{"formula": "In2O3", "sg": "P3_121, #152", "case": "(0001) face, 9.8 Å film", "xc": "PBE", "electron affinity [eV]": 6.3, "observed": "In2O3 (Ia-3): electron affinity = 4.3 eV"}
{"formula": "Rb2Cs2Se3S3", "sg": "Cm", "xc": "PET-MAD-S 1.6 (machine-learned potential)", "energy of formation [eV/atom]": -1.0}